HfNbSn (space group I4/mmm), (100) surface, 6.0 Å film by GGA-PBEsol -> work function 4.41 eV
ordered W₀.₅Mo₀.₅(100) surface (space group P4/nmm), 11.1 Å slab by DFT-LDA -> work function 5.13 eV
ytterbium dodecaboride(001) surface (space group Fm-3m), 11.2 Å slab by GGA-PBEsol -> work function 5.18 eV [experiment: YbB12 (phase not stated): work function 4.2 eV (compact sample, effective value at 1900 K, thermionic emission)]
TaSn₂Se₆, neutral selenium vacancy (next to 3 Sn) in a sheet, 27-atom simulation cell by GGA-PBEsol -> work function 5.21 eV
SrLa₄Te₅(100) surface (space group I4/mmm), 6.8 Å slab by HSE -> work function 2.67 eV
V₃Ru(001) surface (space group Cmcm), 4.2 Å slab by HSE03 -> work function 4.52 eV
ordered NbW₀.₅Mo₀.₅(110) surface (space group F-43m), 4.5 Å slab by DFT-LDA -> work function 4.64 eV
ordered Zr₀.₅Ti₀.₅Se₂, two-dimensional crystal by DFT-LDA -> work function 5.57 eV
La2Rh2Ga (space group Cmce), (110) surface, 5.1 Å film by GGA-PBEsol -> work function 3.24 eV
Y₆AuSe₅(010) surface (space group C2/m), 18.2 Å slab by r²SCAN -> work function 2.72 eV
Hf₄MoPd(110) surface (space group P4/mmm), 4.7 Å slab by GGA-PBEsol -> work function 4.20 eV
Pt₃S₂Se₂Te₂(010) surface (space group Cm), 7.7 Å slab by r²SCAN -> work function 5.20 eV
Y2NiIn (space group P4/mmm), (110) surface, 9.6 Å film by DFT-LDA -> work function 3.56 eV
La₂Mn₂CGe₂(010) surface (space group C2/m), 8.2 Å slab by r²SCAN (remark: doubtful) -> work function 3.55 eV
GdP5 (space group P21/m), (001) surface, 10.4 Å film by HSE (remark: doubtful: the cell's symmetry or starting geometry may have kept it from a lower structure) -> work function 3.71 eV
MgLaPt (space group P4/nmm), (100) surface, 8.4 Å film by TM -> work function 3.15 eV
NiB₄(11-20) surface (space group R-3m), 8.7 Å slab by HSE -> work function 5.27 eV
Pd₈Au₂Te(110) surface (space group C2/m), 3.9 Å slab by r²SCAN -> work function 4.87 eV
AgCu₄(101) surface (space group P4/mmm), 10.6 Å slab by r2SCAN+SOC -> work function 4.39 eV
TiNb₂Mo₄Al(10-10) surface (space group R-3m), 6.5 Å slab by GGA-PBEsol -> work function 4.08 eV
Fe₃Co(100) surface (space group P4/nmm), 7.0 Å slab by r²SCAN -> work function 3.76 eV
Hf₅RhSb₂(100) surface (space group I4/mcm), 10.9 Å slab by HSE -> work function 4.22 eV
ordered Mg₂.₅Zn₀.₅Ag₂(110) surface (space group P4/mmm), 9.4 Å slab by HSE (remark: doubtful) -> work function 4.00 eV
BaGa₂Ge₂(10-11) surface (space group P-3m1), 13.4 Å slab by r²SCAN -> work function 3.40 eV